Computed values

YCd<sub>2</sub> (space group No. 191) / r2SCAN / bulk modulus: 62 GPa
SrI<sub>2</sub> (space group No. 225) / r2SCAN / bulk modulus: 24 GPa
AlB<sub>3</sub>O<sub>6</sub> (space group No. 14) / r2SCAN+rVV10 / bulk modulus: 76 GPa
Mg<sub>2</sub>In<sub>3</sub> (space group No. 83) / r2SCAN / bulk modulus: 46 GPa
EuCo<sub>2</sub>Ni<sub>2</sub>B<sub>4</sub> (space group No. 81) / PBE / bulk modulus: 191 GPa
NaBaGa<sub>2</sub>Sn<sub>2</sub> (space group No. 194), non-spin-polarized / r2SCAN / bulk modulus: 32 GPa
BaZr(BO<sub>3</sub>)<sub>2</sub> (space group No. 167) / r2SCAN / bulk modulus: 98 GPa
Tl2SnF6 (space group P-3m1) / r2SCAN+rVV10 / bulk modulus: 39 GPa